First-principles data

With r2SCAN on HSE06 geometries, we obtain for a Cr substitutional on Si (CrSi) in Si<sub>2</sub>N<sub>2</sub>O (space group No. 36) (Q = 0, S = 1, ~C1) a total spin-up minus spin-down population of the Cr atoms of 1.85 electrons, a total spin-up minus spin-down population of the N atoms of 0.06 electrons, a total spin-up minus spin-down population of the O atoms of 0.03 electrons and a total spin-up minus spin-down population of the Si atoms of 0.06 electrons.
Calculations on a Cr substitutional on La (CrLa) in A-type La<sub>2</sub>O<sub>3</sub> (Q = -1, S = 2, ~C1) with DFT-HSE06 yield a total spin-up minus spin-down population of the Cr atoms of 3.73 electrons, a total spin-up minus spin-down population of the La atoms of 0.05 electrons and a total spin-up minus spin-down population of the O atoms of 0.22 electrons.
Calculations on a Cr substitutional on Ti (CrTi) in tetragonal TiSrO<sub>3</sub> (space group No. 140) (Q = 0, S = 1, ~C1) with PBEsol on HSE06 geometries (remark: some of the distortion may be the host's own) yield a total spin-up minus spin-down population of the Cr atoms of 1.73 electrons, a total spin-up minus spin-down population of the O atoms of 0.13 electrons, a total spin-up minus spin-down population of the Sr atoms of 0.01 electrons and a total spin-up minus spin-down population of the Ti atoms of 0.12 electrons.